Calculated properties

[r2SCAN on r2SCAN+rVV10 geometries] P-3m1 HfS2 doped with 1.7×10^21 cm^-3 N on S sites (5.56% substitution), bulk layered host at its undoped r2SCAN+rVV10 lattice constants, regularly spaced neutral dopants, without spin-orbit effects (remark: the same calculation in HSE06 missed its lab check): hole Drude effective mass = 1.02 m₀, Drude plasma frequency = 1.49 eV
[TASK on r2SCAN geometries] Si3Ge in the P-4m2 structure with 0.521% substitution of Si by Ga (1.9×10²⁰ cm⁻³), ordered (non-random) alloy, ordered array of neutral dopants, site adjacent to 2 Si and 2 Ge atoms, undoped-host r2SCAN cell, site point group C2v, SOC off (remark: the same calculation in HSE06 missed its lab check; another form is close in energy, and other methods may prefer it): hole Drude effective mass = 0.292 m₀, Drude plasma frequency = 0.944 eV
[LAK on r2SCAN geometries] Mg-substituted AlAs (F-43m, Al-site dopant fraction 6.25%, dopant concentration 1.4×10²¹ cm⁻³), regularly spaced neutral dopants, constrained to the pristine r2SCAN cell, no SO coupling (remark: the same calculation in HSE06 missed its lab check): hole Drude effective mass = 0.644 m₀, Drude plasma frequency = 1.71 eV
[TASK on r2SCAN geometries] Zn-substituted BAs (F-43m, B-site dopant fraction 6.25%, dopant concentration 2.3×10²¹ cm⁻³), regularly spaced neutral dopants, constrained to the pristine r2SCAN cell, no SO coupling (remark: the same calculation in HSE06 missed its lab check; the mass is rough, as the band is strongly mixed): hole Drude effective mass = 0.357 m₀, Drude plasma frequency = 2.97 eV